| compound | case | theory | result |
|---|---|---|---|
| non-polar orthorhombic (Pbcn) HfO2 with La on 3.12% of the cation sites and P on 3.12% of the cation sites | stress-free, one quasi-random Hf30LaPO64 cell | r²SCAN+rVV10 | Bader charge of La (average) 2.18 e; Bader charge of Hf (average) 2.73 e; Bader charge of P (average) 3.87 e; Bader charge of O (average) -1.37 e |
| antipolar orthorhombic (Pbca) HfO2 with La on 3.12% of the cation sites and V on 3.12% of the cation sites | stress-free, one quasi-random Hf30LaVO64 cell | r²SCAN+rVV10 | Bader charge of La (average) 2.15 e; Bader charge of Hf (average) 2.73 e; Bader charge of V (average) 2.34 e; Bader charge of O (average) -1.35 e |